DFT results

Calculations on TiSi₂P₂SeS (Pnma) with r2SCAN meta-GGA yield a volume of 20.8 Å³ per atom. Calculations on Hf2CS2 (P-3m1) with r2SCAN meta-GGA yield a volume of 18.6 Å³ per atom. Calculations on LaBiO₃ (C2/m) with r2SCAN meta-GGA yield a volume of 18.7 Å³ per atom. Calculations on CdAl₂SiN₄ (Pmn2₁) with HSE06 hybrid DFT yield a volume of 11.1 Å³ per atom.